Compound  Case  Theory  Remark  Forward activation barrier from the adsorbed reactant [eV]
the reaction CH3NH* → CH3N* + H* on Mo(111)  -  optB88-vdW//rev-vdW-DF2  the same calculation in rev-vdW-DF2 missed its lab check  1.04
reaction Ru(CF3C(O)CC(CF3)O)(hfac)* → Ru(hfac)* + CF3C(O)CC(CF3)O* on Ru(0001)  hfac: hexafluoroacetylacetonate  rev-vdW-DF2  this method missed its lab check; the barrier may be too low, as DFT didn't follow the whole path; DFT didn't follow the whole path  0.99